{"formula": "BiSbTe3", "sg": "C2/m", "case": "two-dimensional crystal, 1 monolayer", "xc": "PBE0@PBE", "calculated band gap [eV]": 1.83}